First-principles data

formula & space group & case & theory & remark & result \\
\hline
Fe$_5$Sn & C2/m, no. 12 & - & DFT-HSE06 & - & DOS within ~0.2 eV of E$_F$ 0.348 states/eV per atom; spin polarization P close to the Fermi level -35.50 %; maximum local spin moment 3.049 Bohr magnetons \\
Nb2Te3 & C2/m & (100) surface, 18.6 Å film & HSE12 & - & DOS within ~0.2 eV of E$_F$ 0.318 states/eV per atom \\
Ba3Pd4Zn4 & I-43m & (100) surface, 7.9 Å film & DFT-HSE06 & - & DOS within ~0.2 eV of E$_F$ 0.383 states/eV per atom \\
TiIrCuAl & F$\bar{4}$3m, no. 216 & - & DFT (LDA) & - & DOS within ~0.2 eV of E$_F$ 0.844 states/eV per atom; Fermi velocity averaged over the Fermi surface 2.687 10⁵ m/s \\
La$_9$Ga$_4$ & I4/m, no. 87 & (101) surface, 9.3 Å slab & HSE12s & - & DOS within ~0.2 eV of E$_F$ 0.937 states/eV per atom \\
IrRhNi$_2$Al$_4$ & R$\bar{3}$m, no. 166 & (11$\bar{2}$0) surface, 10.4 Å slab & DFT (LDA) & - & DOS within ~0.2 eV of E$_F$ 0.433 states/eV per atom \\
ScInO & R$\bar{3}$m, no. 166 & (10$\bar{1}$1) surface, 11.8 Å slab & DFT-HSE06 & doubtful & DOS within ~0.2 eV of E$_F$ 0.197 states/eV per atom \\
TiPdAl & P6$_3$/mmc, no. 194 & (10$\bar{1}$0) surface, 3.8 Å slab & DFT-HSE06 & - & DOS within ~0.2 eV of E$_F$ 0.880 states/eV per atom \\
W$_4$Mo$_5$ & I4/mmm, no. 139 & (110) surface, 13.3 Å slab & DFT-r2SCAN & - & DOS within ~0.2 eV of E$_F$ 0.618 states/eV per atom \\
ScAu5 & P-62m & (10-10) surface, 13.0 Å film & SG4 & - & DOS within ~0.2 eV of E$_F$ 0.451 states/eV per atom \\
MgAu$_4$CuAl$_2$ & R$\bar{3}$m, no. 166 & - & DFT-r2SCAN & - & DOS within ~0.2 eV of E$_F$ 0.254 states/eV per atom \\
PtPd$_4$Cu$_4$ & I4/mmm, no. 139 & (110) surface, 11.4 Å slab & DFT-r2SCAN & - & DOS within ~0.2 eV of E$_F$ 0.745 states/eV per atom \\
BaCu2P2 & P4/nmm & (100) surface, 8.5 Å film & r2SCAN+D3(BJ) & - & DOS within ~0.2 eV of E$_F$ 0.418 states/eV per atom \\
HfAuAg & P4/nmm & (100) surface, 8.6 Å film & DFT-PBEsol & - & DOS within ~0.2 eV of E$_F$ 0.644 states/eV per atom \\
Ti$_7$Cr$_6$ & R$\bar{3}$m, no. 166 & (10$\bar{1}$1) surface, 12.3 Å slab & DFT-r2SCAN & - & DOS within ~0.2 eV of E$_F$ 1.101 states/eV per atom \\
CoPt3Se8 & R-3m & sheet, 1 layer & DFT-PBEsol & - & DOS within ~0.2 eV of E$_F$ 0.791 states/eV per atom \\